First-principles data

At the PBEsol level, S impurity in the (111) Σ7 twist grain boundary of FCC Cu (one solute atom per 1.16 nm²) (remark: the same calculation in r2SCAN missed its lab check) shows an energy change on moving the solute from a substitutional site in bulk Cu to the most stable segregation site of -0.49 eV.